Relaxed structures from a DFT study of Si on Ga's site next to interstitial F in GaN (P63mc)

They can include metastable forms, forms that only their symmetry keeps from distorting, and reference structures, such as a clean host or a free molecule. Many lattices were held, and may come from another functional. Learned potentials proposed many of the starting structures, and made any amorphous part.

A supercell with the defect (1 F, 35 Ga, 36 N and 1 Si atoms), relaxed in r2SCAN:
73
Lattice="-7.9599 2.7574 5.1846 7.9599 -2.7574 5.1846 4.7759 8.2721 5.1846" pbc="T T T"
N 0.015 1.839 1.956
Ga 1.598 0.913 2.609
Ga -1.599 0.951 2.58
N 6.369 -1.822 4.534
N -1.588 0.911 4.538
N -3.171 3.651 4.548
N -0.005 3.67 4.534
N 3.178 3.682 4.503
N 1.62 0.942 4.569
N 4.769 0.936 4.565
Ga 4.784 -0.909 5.191
Ga -3.178 1.818 5.188
Ga 0 1.83 5.179
Ga 6.377 1.841 5.178
Ga 3.191 1.886 5.209
Ga -1.592 4.586 5.184
Ga 1.591 4.572 5.16
Ga 4.76 4.573 5.159
Ga 3.176 7.365 5.163
N 4.757 -0.871 7.144
N -3.187 1.837 7.143
N -0.008 1.818 7.129
N 6.382 1.823 7.13
N 1.64 4.469 7.109
N 4.723 4.469 7.109
N -4.77 4.581 7.137
N -1.58 4.589 7.138
N 6.366 7.345 7.139
N -0.003 7.353 7.128
N 3.174 7.423 7.087
N 3.186 2.038 7.207
N 7.932 4.599 7.163
Ga -4.771 6.428 7.749
Ga -1.597 0.914 7.773
Ga 7.971 0.913 7.768
Ga 1.603 0.965 7.795
Ga 4.77 0.966 7.788
Ga 0.001 3.646 7.764
Ga 6.361 3.649 7.774
Ga -3.179 3.674 7.79
Ga 9.544 3.671 7.765
Si 3.184 3.784 7.825
Ga -1.589 6.434 7.768
Ga 1.597 6.442 7.777
Ga 4.762 6.446 7.781
Ga 7.956 6.437 7.793
Ga 0.01 9.196 7.791
F 3.184 5.438 8.522
N 1.578 0.901 9.737
N 3.186 3.537 9.653
N 0.003 3.67 9.717
N 6.363 3.667 9.725
N 9.545 3.662 9.725
N -1.605 6.433 9.718
N 7.98 6.44 9.742
N -3.191 9.176 9.728
N -0.008 9.197 9.74
N 1.514 6.476 9.777
N 4.857 6.479 9.781
Ga 1.593 4.597 10.346
Ga 0.002 1.835 10.373
Ga 3.186 1.767 10.379
Ga 4.777 4.599 10.35
Ga 7.958 4.595 10.359
Ga 3.184 7.342 10.366
Ga -0.041 7.371 10.397
Ga 6.412 7.379 10.406
Ga -1.607 10.099 10.368
N 1.6 4.589 12.297
N 4.777 4.597 12.301
N 3.179 7.347 12.326
N 6.396 7.392 12.355
Ga 4.787 6.445 12.952

A supercell with the defect (1 F, 35 Ga, 36 N and 1 Si atoms), relaxed in HSE06:
73
Lattice="-7.9599 2.7574 5.1846 7.9599 -2.7574 5.1846 4.7759 8.2721 5.1846" pbc="T T T"
N 0.014 1.84 1.956
Ga 1.598 0.914 2.607
Ga -1.599 0.95 2.58
N 6.368 -1.823 4.535
N -1.588 0.913 4.539
N -3.171 3.652 4.549
N -0.004 3.67 4.535
N 3.179 3.681 4.503
N 1.619 0.942 4.569
N 4.768 0.936 4.565
Ga 4.783 -0.908 5.19
Ga -3.179 1.82 5.187
Ga 0 1.83 5.179
Ga 6.376 1.841 5.177
Ga 3.191 1.886 5.206
Ga -1.592 4.587 5.183
Ga 1.592 4.572 5.159
Ga 4.76 4.573 5.158
Ga 3.176 7.365 5.164
N 4.757 -0.871 7.144
N -3.187 1.837 7.143
N -0.008 1.818 7.131
N 6.382 1.823 7.131
N 1.639 4.47 7.109
N 4.725 4.469 7.109
N -4.77 4.581 7.136
N -1.58 4.589 7.139
N 6.366 7.344 7.14
N -0.003 7.353 7.129
N 3.174 7.423 7.088
N 3.185 2.036 7.208
N 7.933 4.598 7.163
Ga -4.771 6.428 7.749
Ga -1.597 0.914 7.773
Ga 7.971 0.913 7.767
Ga 1.601 0.964 7.795
Ga 4.771 0.966 7.788
Ga 0.001 3.646 7.764
Ga 6.361 3.649 7.774
Ga -3.18 3.674 7.788
Ga 9.544 3.671 7.765
Si 3.184 3.783 7.824
Ga -1.588 6.433 7.768
Ga 1.598 6.444 7.777
Ga 4.762 6.447 7.781
Ga 7.956 6.436 7.792
Ga 0.009 9.197 7.79
F 3.184 5.434 8.519
N 1.579 0.901 9.738
N 3.186 3.539 9.654
N 0.002 3.67 9.718
N 6.364 3.667 9.726
N 9.546 3.662 9.726
N -1.604 6.433 9.719
N 7.979 6.44 9.742
N -3.191 9.176 9.729
N -0.008 9.197 9.741
N 1.517 6.474 9.777
N 4.855 6.479 9.781
Ga 1.591 4.597 10.346
Ga 0.001 1.835 10.373
Ga 3.186 1.77 10.376
Ga 4.78 4.6 10.35
Ga 7.959 4.595 10.359
Ga 3.184 7.343 10.366
Ga -0.038 7.369 10.395
Ga 6.409 7.378 10.404
Ga -1.606 10.099 10.368
N 1.6 4.589 12.297
N 4.778 4.596 12.302
N 3.179 7.348 12.328
N 6.396 7.392 12.354
Ga 4.786 6.444 12.952

A supercell with the defect (1 F, 35 Ga, 36 N and 1 Si atoms), relaxed in PBEsol:
73
Lattice="-7.9599 2.7574 5.1846 7.9599 -2.7574 5.1846 4.7759 8.2721 5.1846" pbc="T T T"
N 0.015 1.839 1.955
Ga -1.598 0.949 2.581
Ga 1.598 0.915 2.609
N 6.369 -1.823 4.533
N -1.587 0.911 4.537
N -3.171 3.649 4.548
N -0.006 3.669 4.533
N 3.178 3.682 4.503
N 1.619 0.942 4.569
N 4.769 0.936 4.565
Ga 4.784 -0.909 5.191
Ga -3.178 1.817 5.188
Ga -0.001 1.83 5.179
Ga 6.376 1.841 5.178
Ga 3.191 1.884 5.207
Ga -1.593 4.586 5.183
Ga 1.59 4.573 5.158
Ga 4.76 4.573 5.158
Ga 3.176 7.364 5.164
N 4.758 -0.872 7.143
N -3.186 1.837 7.142
N -0.007 1.818 7.129
N 6.382 1.823 7.13
N 1.635 4.475 7.107
N 4.729 4.475 7.107
N -4.769 4.58 7.139
N -1.581 4.589 7.138
N 6.37 7.348 7.137
N -0.007 7.356 7.126
N 3.174 7.42 7.088
N 3.186 2.031 7.204
N 7.933 4.6 7.163
Ga -4.772 6.429 7.749
Ga -1.596 0.913 7.773
Ga 7.97 0.913 7.767
Ga 1.602 0.964 7.795
Ga 4.771 0.964 7.788
Ga 0 3.647 7.764
Ga -3.178 3.674 7.79
Ga 6.362 3.65 7.774
Ga 9.544 3.671 7.765
Si 3.184 3.781 7.825
Ga -1.59 6.434 7.768
Ga 1.592 6.446 7.775
Ga 4.768 6.449 7.779
Ga 7.958 6.438 7.793
Ga 0.009 9.197 7.791
F 3.184 5.435 8.536
N 1.578 0.901 9.737
N 3.186 3.532 9.661
N 0.002 3.67 9.717
N 6.363 3.667 9.725
N 9.545 3.663 9.725
N -1.605 6.433 9.717
N 7.98 6.441 9.741
N -3.191 9.176 9.728
N -0.008 9.197 9.74
N 1.514 6.476 9.775
N 4.858 6.48 9.779
Ga 1.591 4.596 10.347
Ga 0.001 1.834 10.373
Ga 3.186 1.764 10.382
Ga 4.777 4.599 10.351
Ga 7.957 4.595 10.358
Ga 3.184 7.342 10.364
Ga -0.041 7.371 10.397
Ga 6.411 7.379 10.407
Ga -1.607 10.099 10.367
N 1.599 4.589 12.297
N 4.777 4.598 12.302
N 3.179 7.347 12.325
N 6.396 7.392 12.355
Ga 4.786 6.445 12.952

A supercell with the defect (1 F, 35 Ga, 36 N and 1 Si atoms), relaxed in RPBE:
73
Lattice="-7.9599 2.7574 5.1846 7.9599 -2.7574 5.1846 4.7759 8.2721 5.1846" pbc="T T T"
N 0.016 1.838 1.956
Ga -1.599 0.95 2.58
Ga 1.6 0.914 2.611
N 6.37 -1.823 4.533
N -1.586 0.909 4.537
N -3.169 3.646 4.548
N -0.006 3.67 4.534
N 3.176 3.682 4.5
N 1.622 0.944 4.571
N 4.769 0.936 4.566
Ga 4.787 -0.909 5.191
Ga -3.176 1.815 5.188
Ga 0 1.829 5.178
Ga 6.378 1.842 5.177
Ga 3.193 1.887 5.21
Ga -1.593 4.586 5.184
Ga 1.591 4.573 5.16
Ga 4.756 4.574 5.159
Ga 3.175 7.364 5.162
N 4.758 -0.87 7.144
N -3.185 1.837 7.142
N -0.007 1.818 7.128
N 6.383 1.823 7.129
N 1.643 4.471 7.11
N 4.72 4.471 7.109
N -4.768 4.579 7.14
N -1.579 4.59 7.138
N 6.372 7.348 7.135
N -0.01 7.357 7.123
N 3.173 7.42 7.087
N 3.187 2.039 7.207
N 7.93 4.6 7.166
Ga -4.772 6.429 7.746
Ga -1.595 0.913 7.772
Ga 7.971 0.913 7.767
Ga 1.605 0.967 7.795
Ga 4.77 0.967 7.788
Ga 0.002 3.647 7.764
Ga 6.358 3.65 7.775
Ga -3.176 3.674 7.791
Ga 9.543 3.67 7.763
Si 3.184 3.777 7.826
Ga -1.592 6.435 7.768
Ga 1.585 6.447 7.772
Ga 7.96 6.439 7.794
Ga 4.773 6.451 7.776
Ga 0.011 9.197 7.792
F 3.184 5.435 8.55
N 1.577 0.9 9.737
N 3.186 3.522 9.654
N 0.003 3.67 9.716
N 6.361 3.666 9.725
N 9.543 3.662 9.725
N -1.608 6.434 9.717
N 7.982 6.442 9.742
N -3.193 9.175 9.727
N -0.008 9.198 9.74
N 1.506 6.48 9.777
N 4.866 6.484 9.781
Ga 1.594 4.596 10.343
Ga 4.774 4.599 10.347
Ga 0.002 1.835 10.374
Ga 3.187 1.757 10.383
Ga 7.955 4.596 10.355
Ga 3.184 7.339 10.362
Ga -0.047 7.373 10.4
Ga 6.417 7.382 10.41
Ga -1.608 10.099 10.365
N 1.599 4.589 12.294
N 4.776 4.598 12.299
N 3.179 7.346 12.325
N 6.398 7.394 12.358
Ga 4.787 6.446 12.95
